First-principles data

gaseous GeBrI3, name: bromotriiodogermane by ωB97M-V//ωB97X-D3(BJ) => I 5p share of the extra electron's orbital in the relaxed anion 59 %, Ge 4s share of the extra electron's orbital in the relaxed anion 29 %, Br 4p share of the extra electron's orbital in the relaxed anion 8 %, root-mean-square radius of the extra electron's orbital in the relaxed anion 2.9 Å
gas-phase reaction PhEt → cyclo[C(CHCH3)CHCHCHCHCH] + H, PhEt: ethylbenzene by CCSD(T)//PBE0-D3(BJ) (remark: not checked against measurements) => reaction enthalpy at 298 K 367.6 kJ/mol
ruthenium (0001) surface with an ordered (2×2) oxygen adlayer in hcp hollows at 1/4 monolayer coverage, reaction Hf(NEtMe)4 → Hf(NEtMe)3* + NEtMe* (Hf(NEtMe)4 = tetrakis(ethylmethylamido)hafnium), 1.01 nm² periodic slab model by r2SCAN+rVV10 (remark: crowded by its periodic images) => Hf-N distance at the transition state (a bond that the reaction breaks) 3.03 Å, lower bound on the transition state's imaginary frequency 69 cm-1
fluorinated wz-ZnO(10-10), 11.9 F nm⁻², reaction Zn* + 2 F* + C2H6(g) → Zn vacancy + ZnF(C2H5)(g) + HF(g) at a top Zn atom (originally bonded to 4 F and 1 O), in-plane supercell area: 1.34 nm2 by ωB97M-V//r2SCAN+rVV10 (remark: r2SCAN+rVV10 missed its lab check on which materials etch; the surface is metastable, as it has a lower form) => overall reaction energy per atom removed 3.38 eV
monoclinic ZnGaInO₄ [P2/m], nearest-neighbor v_In–v_O pair, In and O sites in an ordered cation arrangement, the In site with 6 O neighbours (mean distance 2.19 Å), the O site with 3 In + 1 Zn (mean distance 2.12 Å), net moment of 2 μB in charge state +1 and 1 μB in charge state 0 by HISS (remark: one charge is never the lowest (negative U); such barriers missed their lab check, and real ones can be far lower) => Marcus capture barrier (electron capture at charge +1) 0.41 eV, classical capture barrier from the configuration-coordinate curves (hole capture at charge 0) 0.04 eV, Marcus capture barrier (hole capture at charge 0) 0.04 eV
splitting of chemisorbed SiCl₂I₂ into adsorbed SiClI₂ and a chlorine adatom on Si-terminated CoSi₂(111) by rev-vdW-DF2 => Cl-Si distance in the transition state (breaking bond) 2.61 Å, magnitude of the transition state's imaginary frequency (rigid slab) 117 cm-1, net Bader charge on the adsorbate in the transition state -0.55 e, zero-point correction to the forward barrier -0.05 eV
gas-phase ligand exchange between ZrCl₄ and Zn(C₂H₅)₂ to form Zr(C₂H₅)Cl₃ and Zn(C₂H₅)Cl by ωB97X-D3(BJ) => Zr-Cl distance (reacting bond in the first reactant) 2.31 Å, Zr-Cl Mayer bond order (reacting bond in the first reactant) 1.12, Hirshfeld charge on the Zr in the first reactant 0.63 e, Zn-C distance (reacting bond in the second reactant) 1.96 Å, Zn-C Mayer bond order (reacting bond in the second reactant) 0.97, Hirshfeld charge on the Zn in the second reactant 0.48 e
Ir [Fm-3m], in shear on (001) along [100], other stresses relaxed by RPBE (remark: past the first instability in r2SCAN) => true shear stress (at 12.2% shear strain) 23.5 GPa, true shear stress (at 14% shear strain) 24.0 GPa, true shear stress (at 15.8% shear strain) 23.4 GPa, true shear stress (at 17.5% shear strain) 21.5 GPa
tetragonal Ta₄N₃ [I4/mmm], solute Al atoms, chemically ordered phase, element-rich limits from the elemental references or spontaneous vacancies, no competing phases considered by PBEsol on r2SCAN geometries (remark: not checked against measurements) => equilibrium activation energy of diffusion as an interstitial, from its most stable site (Ta-rich) 8.29 eV, equilibrium activation energy of diffusion as an interstitial, from its most stable site (N-rich) 9.29 eV
bixbyite In₂O₃ [Ia-3], Sb_In, charge +2, on the In site with 6 O at 2.18 Å, atom: O with 1 Sb at 2.01 Å and 3 In at 2.22 to 2.33 Å, 2.0 Å from the defect by PBEsol ΔSCF on r2SCAN geometries (remark: such values missed their lab check) => core-level O 1s binding-energy shift (relative to the perfect crystal) 1.28 eV
gaseous SF3⁻, singlet, anion of: sulfur trifluoride by ωB97X-D3(BJ) => harmonic wavenumber (mode 1 of 6 in ascending order) 282 cm-1, harmonic wavenumber (mode 2 of 6 in ascending order) 301 cm-1, harmonic wavenumber (mode 3 of 6 in ascending order) 382 cm-1, harmonic wavenumber (mode 4 of 6 in ascending order) 444 cm-1, harmonic wavenumber (mode 5 of 6 in ascending order) 485 cm-1, harmonic wavenumber (mode 6 of 6 in ascending order) 763 cm-1
cubic Ge [Fd-3m], S_Ge at the ESF on the (111) plane, charge state 0 by HSE06 on r2SCAN geometries (VASP) (remark: not checked against measurements; the reference site may not be converged; a lower structure may be missing) => segregation energy (on the site nearest the fault plane, negative if bound) -0.174 eV, segregation energy (on the lowest site near the fault, negative if bound) -0.363 eV